First-principles data

With optB88-vdW//rev-vdW-DF2, we obtain for the reaction Ir(EtCp)(chd)(g) + 4.633 N2H4(g) → Ir(s) + 139/15 HCN(g) + 17/3 H2(g) + 56/15 CH4(g) (chd: 1,3-cyclohexadiene) (remark: this method missed its lab check, putting depositions too far uphill) an electronic reaction energy of 5.78 eV, a reaction free energy with each gas at 1 bar (200 °C) of -5.69 eV, a reaction free energy with each gas at 1 bar (300 °C) of -7.62 eV and a reaction free energy with each gas at 1 bar (400 °C) of -9.56 eV.
With r²SCAN with a full core hole, we obtain for an O atom (neighbours Zn at 1.97 Å (which has 4 O), Zn at 1.98 Å (4 O), Zn at 2.00 Å (4 O), Zn at 2.02 Å (4 O)) in amorphous In-Zn mixed oxide with a molar In-to-Zn ratio of 1:2 (defect-free, quenched sample 1, 1 eV broadening, energy scale calibrated to ZnO's measured peak) (remark: not checked against measurements; a learned potential made the glass) a peak cross-section of the O K-edge absorption (1st of 3 peaks) of 1.09 Mb, a peak cross-section of the O K-edge absorption (2nd of 3 peaks) of 1.14 Mb and a peak cross-section of the O K-edge absorption (3rd of 3 peaks) of 0.35 Mb.
Calculations on antipolar orthorhombic (Pbca) Hf0.5Zr0.5O2 with Sr on 3.12% of the cation sites and compensating vacancies on 1.56% of the O sites (clamped to the polar phase's (001) plane at -2% biaxial strain, in its own lowest orientation, one quasi-random Zr16Hf15SrO63 cell) with r2SCAN (remark: not checked against measurements) yield a theoretical band gap (counting any defect levels) of 4.45 eV.
Calculations on an O atom (in AlClHO; bonded to H and Al; accepting an H bond from O) of the adsorbed product of the step O-AlCl2* + H2O → O-AlCl(OH)* + HCl (earlier: AlCl3 monomer binds at O-H and loses Cl as HCl) on hydroxylated h-La₂O₃(0001) with 10.0 OH nm⁻² (coverage 0.83 per nm²) with PBEsol ΔSCF on r²SCAN+rVV10 geometries (remark: not checked against measurements; one of several forms of this termination; the surface is metastable, as it has a lower form; the product may have lower forms; a little less sure, as it converged slowly) yield a core-level O 1s binding-energy shift (relative to O bonded to 2 H in gaseous H2O) of -4.27 eV.
Calculations on a surface N atom (bonded to Si, and to C of the adsorbate; 1.3 Å above the adsorbate-free surface's top heavy atom) beside reacted CF4 (split into CF2 (on N) and 2 × F (on Si)) on bare (0001) β-Si₃N₄ (coverage 0.67 per nm²) with r²SCAN ΔSCF on r²SCAN+rVV10 geometries (remark: its lab check passed, but had no case like this; the surface is metastable, as it has a lower form; other products may be lower) yield a core-level N 1s binding energy (from the vacuum level of the adsorbate-free surface, calibrated to one measured line) of 404.16 eV, a core-level N 1s binding-energy shift (relative to the substrate's own line) of 1.53 eV, an initial-state part of the N 1s shift (relative to the substrate's own line) of 0.56 eV and a final-state (screening) part of the N 1s shift (relative to the substrate's own line) of 0.97 eV.
With LAK on r²SCAN geometries, we obtain for an O atom (bonded to 3 Ga and 1 Zn at 1.92 to 2.18 Å) in amorphous Ga-Zn oxide (Ga:Zn = 1:1) (defect-free, quenched sample 3) (remark: such values missed their lab check; a learned potential made the glass) a quadrupole coupling C_Q of ¹⁷O of 2.49 MHz.
Calculations on Pb on the Li site in ferroelectric lithium tantalate (#161) (with the pure elements as reservoirs) with r²SCAN with HSE06 band edges (remark: not checked against measurements) yield a formation energy with Fermi level in mid gap of 3.53 eV and a most stable charge with Fermi level in mid gap of 1 e.
Calculations on Ag on the Si site in 4H-silicon carbide (4H polytype, hexagonal (h) Si site, charge -1, 2 unpaired electrons, no free-carrier scattering, averaged over directions) with PBEsol (partly with r²SCAN force constants) + T-matrix and Boltzmann transport (remark: the same calculation in r2SCAN missed its lab check on dopants that give free carriers; the defect's scattering is probably a little low; leaves out scattering by the defect's spin or reorientation; may not be converged in the phonon mesh; rough, as its electronic state depends on the k-points; the force constants are rough; sensitive to a small gap between the defect's levels) yield a threshold defect concentration (lowering the lattice thermal conductivity at 300 K by 10%) of 9.1e+17 cm⁻³ and a threshold defect concentration (lowering the lattice thermal conductivity at 300 K by 50%) of 2e+19 cm⁻³.
With HSE06-D3(BJ)//r²SCAN+rVV10, we obtain for the etch step (*O)3Si(OCH3) + HF(g) + H2O(g) → (*O)3SiF + CH3OH(g) + H2O(g) (HF replacing OCH3, with H2O as the proton's relay) on α-cristobalite SiO₂(101) at 4.9 OCH₃/nm² (1.63 nm² cell) a theoretical gap of the thin slab with its surface states (before the step) of 6.95 eV, a highest occupied level of the slab (before the step, relative to vacuum) of -7.59 eV, a lowest unoccupied level of the slab (before the step, relative to vacuum) of -0.64 eV, a theoretical gap of the thin slab with its surface states (after the step, with any gaseous product gone) of 7.00 eV, a highest occupied level of the slab (after the step, with any gaseous product gone, relative to vacuum) of -7.62 eV and a lowest unoccupied level of the slab (after the step, with any gaseous product gone, relative to vacuum) of -0.63 eV.
Calculations on PtSSe on HfS₂ with the S plane at the interface (S-Pt-Se upward), sliding from AbC AcB to AbC BaC stacking (sites lettered from the bottom, anions in capitals, strained to a common lattice) with rev-vdW-DF2 (remark: not checked against measurements; sensitive to the choice of valence shells) yield an interlayer binding energy (in AbC AcB stacking) of 18.94 meV/Å², a sliding barrier (out of AbC AcB stacking) of 19.86 meV per unit cell, a sliding barrier per area (out of AbC AcB stacking) of 1.747 meV/Å², a sliding barrier (out of AbC BaC stacking) of 11.96 meV per unit cell and a peak interlayer shear stress (out of AbC AcB stacking) of 382 MPa.
Calculations on C on the Zn site in zinc-blende ZnSe (#216) with HSE06 yield a distance from the C atom to its nearest neighbour, Se (charge -2) of 1.79 Å and a displacement of the C atom from the lattice site (charge -2) of 2.84 Å.
Calculations on Cd on the In site in c-indium(III) oxide (on the In site with 6 O neighbours at a mean 2.19 Å, net spin 1 μB at charge 0 and 0 μB at charge -1) with DD-r²SCAN (remark: such values missed their lab check) yield a vertical emission energy if radiative (electron capture at charge 0) of 1.59 eV and a vertical photoionization energy (electron release from charge -1) of 2.86 eV.
With HSE06, we obtain for Ru on Ge's site in rutile GeO2 (P42/mnm) a zero phonon line (electron capture at charge +1) of 2.87 eV, a relaxation energy (electron capture at charge +1) of 0.72 eV, a mean phonon energy (electron capture at charge +1) of 85 meV, a lower bound on the Huang Rhys factor (electron capture at charge +1) of 8.5, a classical barrier to nonradiative capture (electron capture at charge +1) of 1.60 eV and an emission peak if radiative (electron capture at charge +1) of 2.15 eV.
With HSE06, we obtain for Si on the Hf site paired with C on the O site in monoclinic hafnia (#14) (on the O site with 4 Hf neighbours at a mean 2.20 Å, net spin 0 μB at charge 0 and 1 μB at charge -1) (remark: it has rearranged away from the named sites; one charge is never the lowest (negative U); a lower electronic state was found; one vibration describes it poorly; the host also self-traps holes; such barriers missed their lab check, and real ones can be far lower) a classical capture barrier from the configuration-coordinate curves (hole capture at charge -1) of 0.78 eV.
With ωB97M-V//r²SCAN+rVV10, we obtain for the etch step *ZnBr + HBr(g) → *ZnBr-Br + H (on 1 S), where Br is shared with Zn (HBr splitting its H-Br bond; once the site has reacted with 1 HBr) on clean ZnS(110) in the B3 (zinc-blende) structure (1.22 nm² cell) (remark: not checked against measurements) an adsorption energy before reaction (negative if bound) of -0.71 eV and a reaction energy (from the separated reactants to the product) of -0.66 eV.
Calculations on gaseous BH(OMe) (name: hydrido(methoxo)boron) with binary-encounter-Bethe (BEB) theory on G0W0 levels//ωB97X-D3(BJ) (remark: not checked against measurements) yield an electron energy at the peak of the ionization cross section of 77 eV.
Calculations on the water-phase oxidation of Si-H in the SiGe model cluster SiH(GeH₃)₂-H by H₂O₂ with NH₃ (3 further explicit waters, etchant at 1 mol/L, its parts already together, multistep oxidation) with r²SCAN-D4/SMD//B3LYP-D4 (remark: this method missed its lab check) yield a Gibbs energy barrier at 25 °C (largest rise from the reactants or any minimum reached first) of 66.6 kJ/mol and a log10 of the Eyring rate per bond in s⁻¹ (25 °C, 1 mol/L of preassociated etchant) of 1.1.
Calculations on the etch step *Ga + *OH + HCl(g) → *Ga-Cl + H2O(g) (HCl turning OH into H2O; once the site has reacted with 1 HCl) on bare β-Ga2O3(010) (1.37 nm² cell) with r²SCAN+rVV10 (remark: not checked against measurements; the surface is metastable, as it has a lower form) yield an adsorption energy before reaction (negative if bound) of -0.34 eV, a reaction energy (from the separated reactants to the separated products) of 0.02 eV and a reaction energy (from the separated reactants to the adsorbed products, before desorption) of -1.42 eV.
Calculations on As on the Ga site in zinc-blende gallium phosphide (#216) (net spin 0 μB at charge +2 and 1 μB at charge +1) with HSE06 (remark: the same atoms are lower as another defect; from an extrapolated curve; such barriers missed their lab check, and real ones can be far lower) yield a classical capture barrier from the configuration-coordinate curves (electron capture at charge +2) of 1.93 eV.
Calculations on Ir on the Al site in w-aluminum nitride (net spin 3 μB at charge -1 and 2 μB at charge -2) with DD-r²SCAN (remark: such values missed their lab check) yield an emission width at 0 K (hole capture at charge -2) of 0.45 eV.
Calculations on an In atom (neighbours O at 2.09, 2.10, 2.10, 2.14 and 2.17 Å; nearest metal Zn at 3.02 Å; 4.47 Å from the defect) at an O vacancy holding one H (charge 0; as H on metal; the missing O was bonded to 1 In, 1 Ga and 1 Zn; nearest metals Ga at 1.7 Å, Zn at 1.9 Å, In at 2.5 Å, In at 3.7 Å and In at 3.9 Å) in amorphous In-Ga-Zn oxide (In:Ga:Zn = 2:1:1) with r2SCAN (remark: not checked against measurements; a learned potential made the glass; it may ionize in a larger cell; this method's Ga and In couplings were 30 to 70% too small in two measured radicals; the isotropic part lacks core polarization; this form is never the stable one in HSE06) yield an isotropic ¹¹⁵In hyperfine coupling of 54.8 MHz, a principal ¹¹⁵In hyperfine value (smallest in size) of 52.7 MHz, a principal ¹¹⁵In hyperfine value (middle in size) of 53.0 MHz and a principal ¹¹⁵In hyperfine value (largest in size) of 58.5 MHz.
With r2SCAN, we obtain for a Zn atom (bonded to 4 O; 3.69 Å from the defect) at interstitial H (charge -1; as H on metal; nearest metals In at 1.9 Å, In at 2.2 Å, Ga at 2.9 Å, Zn at 2.9 Å and In at 3.1 Å) in amorphous In-Ga-Zn oxide (In:Ga:Zn = 10:1:1) (remark: such values missed their lab check; a learned potential made the glass; usually not the lowest form at this charge) a quadrupole coupling C_Q of ⁶⁷Zn of 17.8 MHz and a field-gradient asymmetry η of 0.34.
With HSE06 ΔSCF, we obtain for a Si atom (bonded to 2 O at 1.74 to 1.96 Å, 2 C at 1.93 to 1.99 Å and 1 Si at 2.38 Å; 1.7 Å from the defect's centre; 0.5 Å into the 4H-SiC from the interface) at a C vacancy (charge 0; 0.8 Å into the 4H-SiC from the interface) in a stack of SiO₂-covered 4H-SiC(112̄0) (remark: atoms' shifts narrowly missed their lab check; one small model of the interface; atoms move off their sites; the frozen core made Si's shifts 12% too large in test molecules) a core-level Si 2p binding-energy shift (relative to the same atom without the defect) of 0.48 eV.
With HSE06, we obtain for Mn on the Ga site in zinc-blende gallium arsenide (#216) (charge 0, spin 2, about C3v symmetry, nucleus: As with 3 Ga at 2.43 to 2.44 Å and 1 Mn at 2.50 Å, 2.5 Å from the atom with the most spin, mean of 3 alike) (remark: the isotropic part lacks core polarization; in a test radical the isotropic part was over 25% off the all-electron value) a principal ⁷⁵As hyperfine value (smallest in size) of -1.93 MHz, a principal ⁷⁵As hyperfine value (middle in size) of 7.60 MHz and a principal ⁷⁵As hyperfine value (largest in size) of 9.62 MHz.